Computed values

bare Cu(111) versus methylated amorphous SiO2 (a model of SiOCH), with 2.8 Si-CH3 and 1.4 OH per nm², initial uptake of bis(ethylcyclopentadienyl)ruthenium after the inhibitor hexamethyldisilazane (100 Pa; a layer with a one-molecule gap in each cell wherever it stays, which leaves SiOCH with none), 10 Pa precursor partial pressure by transition-state theory on r²SCAN+rVV10 (no better than guessing on published processes) (remark: this method missed its lab check on sticking probabilities; first steps on ideal surfaces, not a film's selectivity; one patch of a glass that a learned potential made; the limits are for a further step that takes 1 s or no time; the slab may have a lower form; this approach missed its lab check on selectivity; uptake on Cu(111) may be too high; uptake on SiOCH may be too high) => lower bound on log10 of the ratio of uptake rates, Cu(111) to SiOCH, at 150 °C 16.4, upper limit of log10 of the uptake rate on Cu(111) over that on SiOCH at 150 °C 22.8